monoclinic Bi2SSb6SeTe10 (space group Pm) by PBE+D3(BJ) -> E_f -0.19 eV per atom